First-principles data

Task: estimate the HSE06 + spin-orbit coupling result for free carriers (electrons) in tetragonal In2TeS4 (space group I4/m).
Answer: Seebeck coefficient at 900 K (doping 1e+18 per cm³) -606 μV/K, Seebeck coefficient at 900 K (doping 1e+19 per cm³) -408 μV/K, Seebeck coefficient at 900 K (doping 1e+20 per cm³) -217 μV/K and Seebeck coefficient at 900 K (doping 1e+21 per cm³) -76 μV/K

Task: estimate the r2SCAN + spin-orbit coupling result for free carriers (electrons) in orthorhombic ruthenium diboride (remark: The undoped crystal's own electrons and holes change the coefficient by 10 μV/K or more up to 10²¹ per cm³ at 300 K, up to 10²¹ at 600 K and up to 10²¹ at 900 K, and the second set's often at heavier doping and lower temperature too. Those values hang on the overlap, and on giving electrons and holes the same relaxation time. r2SCAN can close a real gap. HSE06 gives these bands no gap).
Answer: Seebeck coefficient at 900 K (doping 1e+18 per cm³) -3 μV/K, Seebeck coefficient at 900 K (doping 1e+19 per cm³) -3 μV/K, Seebeck coefficient at 900 K (doping 1e+20 per cm³) -3 μV/K and Seebeck coefficient at 900 K (doping 1e+21 per cm³) -6 μV/K